Relaxed structures from a DFT study of interstitial Ru in GeSi3 (P-4m2)

They can include metastable forms and reference structures, such as a clean host or a free molecule. Learned potentials proposed many of the starting structures, and made any amorphous part.

A periodic cell (Ge12RuSi36, charge +2), relaxed in DD-RSH-CAM:
49
Lattice="-3.8855 -7.7711 -5.4926 3.8855 -7.7711 5.4926 -7.7711 3.8855 5.4926" pbc="T T T"
Si -1.94 -9.729 -2.721
Si -5.877 -5.826 -2.711
Si -1.949 -11.678 -1.404
Si -5.821 -7.78 -1.398
Si -1.949 -7.786 -1.424
Si -5.823 -3.856 -1.42
Si -1.952 -3.868 -1.425
Ge -3.889 -11.639 0.019
Ge -7.764 -7.766 0.009
Ge -3.88 -7.768 0.001
Ge -7.787 -3.9 -0.029
Ge -3.886 -3.874 -0.007
Ge -0.01 -3.88 -0.01
Ge -0.028 -0.011 0.013
Si -0.063 -13.592 1.442
Si -3.865 -9.694 1.424
Si 0.034 -9.688 1.418
Si -7.81 -5.826 1.414
Si -3.873 -5.821 1.375
Si -0.032 -5.823 1.393
Si 0.021 -1.95 1.426
Si -7.708 -1.948 1.439
Si -3.846 -1.947 1.395
Si -1.917 -9.714 2.729
Si -5.826 -5.806 2.678
Si -1.959 -5.825 2.747
Si 1.915 -5.82 2.723
Si -9.694 -1.936 2.743
Si -5.809 -9.786 2.772
Si 1.946 -9.69 2.77
Si -5.767 -1.979 2.757
Si -1.927 -1.94 2.755
Si -5.857 -11.754 4.046
Si -1.923 -7.784 4.061
Si -5.823 -7.706 4.054
Si 1.924 -7.733 4.076
Si -5.819 -3.924 4.102
Si -1.93 -3.885 4.087
Si -5.83 -0.039 4.101
Ru -5.828 -9.675 5.522
Ge -3.866 -7.756 5.488
Ge -0.002 -7.766 5.512
Ge -7.764 -7.728 5.487
Ge -7.774 -3.879 5.474
Ge -3.861 -3.88 5.507
Si -3.91 -5.822 6.92
Si -0.016 -5.816 6.888
Si -3.889 -1.925 6.933
Si -1.957 -5.913 8.219

A periodic cell (Ge12RuSi36, charge +1, net moment 1 μB), relaxed in DD-RSH-CAM:
49
Lattice="-3.8855 -7.7711 -5.4926 3.8855 -7.7711 5.4926 -7.7711 3.8855 5.4926" pbc="T T T"
Si -1.936 -9.717 -2.714
Si -5.873 -5.831 -2.717
Si -1.936 -5.824 -2.712
Si -1.932 -11.676 -1.41
Si -5.83 -7.779 -1.397
Si -1.939 -7.778 -1.397
Si -5.829 -3.86 -1.42
Si -1.948 -3.87 -1.398
Ge -3.879 -11.659 0.001
Ge -7.776 -7.763 0.006
Ge -3.886 -7.769 0.004
Ge -7.782 -3.9 -0.019
Ge -3.892 -3.88 0.002
Ge -0.005 -3.876 0.009
Ge -0.006 -0.012 0.015
Si -3.874 -9.715 1.391
Si 0.028 -9.705 1.411
Si -7.8 -5.825 1.417
Si -3.882 -5.827 1.393
Si -0.008 -5.825 1.405
Si -3.865 -1.943 1.396
Si 0.02 -1.945 1.435
Si -0.045 -13.595 1.464
Si -7.732 -1.94 1.454
Si -5.82 -9.725 2.726
Si -1.931 -9.718 2.717
Si -5.832 -5.792 2.711
Si -1.949 -5.83 2.746
Si 1.944 -9.707 2.769
Si -5.785 -1.946 2.764
Si -1.938 -1.941 2.753
Si -5.843 -11.705 4.029
Si -5.824 -7.732 4.024
Si -1.931 -7.791 4.056
Si 1.943 -7.749 4.079
Si -5.823 -3.893 4.093
Si -1.932 -3.892 4.08
Si -5.836 0 4.097
Ru -5.818 -9.707 5.532
Ge -7.761 -7.756 5.499
Ge -3.873 -7.77 5.479
Ge 0 -7.773 5.497
Ge -7.764 -3.879 5.494
Ge -3.873 -3.893 5.491
Si -3.916 -5.835 6.904
Si -0.013 -5.827 6.885
Si -3.889 -1.945 6.894
Si -1.962 -5.873 8.207
Si -5.829 -1.939 8.225

A periodic cell (Ge12RuSi36, net moment 2 μB), relaxed in DD-RSH-CAM:
49
Lattice="-3.8855 -7.7711 -5.4926 3.8855 -7.7711 5.4926 -7.7711 3.8855 5.4926" pbc="T T T"
Si -1.938 -9.715 -2.733
Si -5.863 -5.831 -2.726
Si -1.948 -11.666 -1.417
Si -5.828 -7.779 -1.401
Si -1.943 -7.768 -1.419
Si -5.819 -3.876 -1.417
Si -1.941 -3.88 -1.418
Ge -3.887 -11.651 0.002
Ge -0.022 -11.626 0.003
Ge -7.769 -7.772 0.015
Ge -3.878 -7.778 0.002
Ge -0.006 -7.768 0.001
Ge -7.747 -3.91 0.005
Ge -3.876 -3.88 -0.004
Ge -0.002 -3.879 0.001
Ge -0.023 -0.026 0.009
Si -0.057 -13.598 1.43
Si -3.884 -9.715 1.411
Si 0.011 -9.704 1.41
Si -7.781 -5.834 1.414
Si -3.883 -5.828 1.391
Si -0.009 -5.824 1.396
Si -7.719 -1.943 1.435
Si -3.869 -1.944 1.399
Si 0.015 -1.948 1.416
Si -5.826 -9.722 2.749
Si -1.936 -9.714 2.739
Si -5.825 -5.805 2.729
Si -1.947 -5.828 2.744
Si 1.935 -5.828 2.737
Si -9.71 -1.938 2.749
Si -1.935 -1.946 2.749
Si 1.94 -9.707 2.755
Si -5.79 -1.943 2.771
Si -5.826 -11.702 4.055
Si -1.934 -7.777 4.07
Si 1.94 -7.76 4.075
Si -5.829 -7.727 4.051
Si -5.826 -3.891 4.097
Si -1.944 -3.89 4.085
Si -5.823 0.003 4.096
Ru -5.827 -9.71 5.53
Ge -3.858 -7.755 5.492
Ge 0.003 -7.773 5.495
Ge -3.882 -3.89 5.503
Si -3.902 -5.831 6.9
Si -0.013 -5.828 6.884
Si -3.888 -1.946 6.903
Si -1.953 -5.852 8.223

A periodic cell (Ge12RuSi36, charge -1, net moment 1 μB), relaxed in DD-RSH-CAM with forces of up to 0.12 eV/Å left:
49
Lattice="-3.8855 -7.7711 -5.4926 3.8855 -7.7711 5.4926 -7.7711 3.8855 5.4926" pbc="T T T"
Si -1.932 -9.725 -2.719
Si -5.872 -5.859 -2.725
Si -1.938 -11.687 -1.41
Si -5.829 -7.798 -1.388
Si -1.939 -7.762 -1.418
Si -5.825 -3.903 -1.412
Si -1.939 -3.929 -1.417
Ge -0.013 -11.669 0.015
Ge -7.768 -7.789 0.034
Ge -3.87 -7.801 0.01
Ge -0.001 -7.789 0.007
Ge -7.75 -3.916 0.017
Ge -3.875 -3.899 -0.002
Ge 0.001 -3.895 0.009
Ge -0.008 -0.028 0.018
Si -0.077 -13.621 1.448
Si -3.897 -9.74 1.417
Si 0.013 -9.736 1.41
Si -7.769 -5.845 1.428
Si -3.891 -5.847 1.401
Si -0.001 -5.844 1.404
Si -3.867 -1.964 1.411
Si 0.025 -1.956 1.421
Si -7.702 -1.969 1.453
Si -1.938 -9.737 2.74
Si -1.946 -5.85 2.748
Si -9.714 -1.96 2.713
Si -5.826 -9.729 2.776
Si 1.936 -9.74 2.771
Si -5.821 -5.833 2.764
Si -5.787 -1.955 2.787
Si -1.926 -1.967 2.757
Si -5.817 -11.689 4.063
Si -5.828 -7.767 4.051
Si -1.942 -7.8 4.078
Si 1.952 -7.784 4.084
Si -5.817 -3.902 4.106
Si -1.942 -3.914 4.092
Si -5.815 -0.009 4.106
Ge -3.865 -7.799 5.505
Ge 0.004 -7.797 5.501
Ge -3.88 -3.928 5.516
Ge 0.003 -3.911 5.503
Ru -5.827 -9.722 5.614
Si -3.903 -5.871 6.912
Si -0.033 -5.854 6.9
Si -3.871 -1.977 6.908
Si -5.825 -1.965 8.234
Si -1.966 -5.85 8.252

A periodic cell (Ge12RuSi36, charge -2), relaxed in DD-RSH-CAM with forces of up to 0.17 eV/Å left:
49
Lattice="-3.8855 -7.7711 -5.4926 3.8855 -7.7711 5.4926 -7.7711 3.8855 5.4926" pbc="T T T"
Si -5.874 -5.841 -2.727
Si -1.927 -11.675 -1.406
Si -5.837 -7.78 -1.397
Si -1.939 -7.736 -1.429
Si -5.835 -3.885 -1.415
Si -1.932 -3.906 -1.437
Ge 0.009 -15.512 0.017
Ge -3.878 -11.664 0.012
Ge -7.764 -7.77 0.043
Ge -3.872 -7.781 0.005
Ge 0.001 -7.773 0.002
Ge -7.777 -3.873 0.006
Ge -3.865 -3.877 -0.02
Si -3.91 -9.72 1.422
Si 0.027 -9.731 1.396
Si -7.767 -5.811 1.411
Si -3.892 -5.815 1.39
Si -0.007 -5.82 1.396
Si -7.722 -1.944 1.444
Si -3.875 -1.948 1.406
Si 0.046 -1.911 1.404
Si -0.081 -13.577 1.477
Si -1.933 -9.729 2.727
Si -5.817 -5.8 2.746
Si -1.952 -5.831 2.745
Si -9.718 -1.937 2.7
Si -1.915 -1.94 2.735
Si -5.845 -9.714 2.774
Si -9.688 -5.823 2.772
Si -5.807 -1.928 2.772
Si -5.827 -11.673 4.023
Si -5.855 -7.734 3.984
Si -1.954 -7.791 4.074
Si 1.959 -7.764 4.089
Si -5.818 -3.874 4.094
Si -1.934 -3.887 4.081
Si -5.807 0.006 4.105
Ge -7.755 -7.779 5.493
Ge -3.906 -7.799 5.47
Ge 0.001 -7.783 5.501
Ge -3.879 -3.917 5.501
Ge -7.768 0.024 5.494
Ru -5.863 -9.696 5.566
Si -3.896 -5.871 6.879
Si -0.035 -5.843 6.898
Si -3.88 -1.967 6.904
Si -5.815 -5.83 8.247
Si -1.969 -5.836 8.245
Si -5.831 -1.951 8.231

A periodic cell (Ge12RuSi36), relaxed in DD-RSH-CAM with forces of up to 0.13 eV/Å left:
49
Lattice="-3.8855 -7.7711 -5.4926 3.8855 -7.7711 5.4926 -7.7711 3.8855 5.4926" pbc="T T T"
Ge -3.871 -7.797 -5.468
Si -1.933 -9.726 -2.708
Si -5.877 -5.857 -2.717
Si -1.942 -5.845 -2.739
Si -1.927 -11.689 -1.404
Si -5.833 -7.797 -1.386
Si -1.937 -7.777 -1.395
Si -5.83 -3.888 -1.414
Si -1.944 -3.91 -1.397
Ge 0.009 -11.675 0.023
Ge -3.88 -7.795 0.012
Ge 0.009 -7.785 0.013
Ge -7.779 -3.924 -0.004
Ge -3.889 -3.905 0.005
Ge -0.001 -3.895 0.016
Si -3.886 -9.743 1.397
Si 0.023 -9.732 1.415
Si -7.784 -5.849 1.431
Si -3.887 -5.85 1.408
Si 0.005 -5.845 1.413
Si -3.866 -1.964 1.403
Si 0.022 -1.958 1.442
Si -0.062 -13.618 1.475
Si -7.72 -1.977 1.462
Si -5.821 -9.72 2.748
Si -1.939 -9.739 2.723
Si -5.828 -5.814 2.749
Si 1.941 -9.735 2.779
Si -1.943 -5.85 2.751
Si -5.785 -1.956 2.777
Si -1.938 -1.962 2.762
Si -5.828 -11.69 4.046
Si -5.822 -7.762 4.032
Si -1.937 -7.811 4.065
Si 1.962 -7.775 4.092
Si -5.818 -3.897 4.104
Si -1.938 -3.915 4.089
Si -5.828 -0.004 4.102
Ge -3.872 -7.815 5.496
Ge 0.006 -7.797 5.498
Ge -3.877 -3.932 5.509
Ge 0.007 -3.919 5.497
Ge -3.89 -0.018 5.518
Ru -5.823 -9.718 5.608
Si -3.912 -5.88 6.912
Si -0.025 -5.855 6.894
Si -3.879 -1.98 6.9
Si -1.965 -5.86 8.229
Si -5.818 -1.96 8.239
